Simulation summary

YSi2(103) [I4_1/amd] on a LaNbO4(010) [C2/c] substrate was studied in r2SCAN+rVV10 (remark: this method failed a lab check: work of separation), where its work of separation (WoS) equals 0.67 J/m². InGaP2(112) [P-4m2] [zincblende (110)] on an AlP(110) [F-43m] substrate was studied in r2SCAN+rVV10, where its work of separation (WoS) equals 2.10 J/m², its shortest nearest-neighbor distance across the interface equals 2.35 Å and its interface dipole potential step ΔV equals -0.07 eV. ZrO2-terminated BaZrO3(001) with a Re(0001) overlayer was studied in r2SCAN+rVV10 (remark: this method failed a lab check: a work of adhesion's change between two substrates), where its interfacial cleavage energy equals 1.44 J/m², its min(W_sep, 2γ_metal) equals 1.44 J/m² and its Young contact angle θ_Y equals 123 °. Within r2SCAN+rVV10, P-3m1 La2O3(0001) on Pmc21 ScAlN2(010) [wurtzite (10-10)] is found to have a work of separation (WoS) of 1.68 J/m², a shortest nearest-neighbor distance across the interface of 2.01 Å and an interface dipole potential step ΔV of 0.32 eV.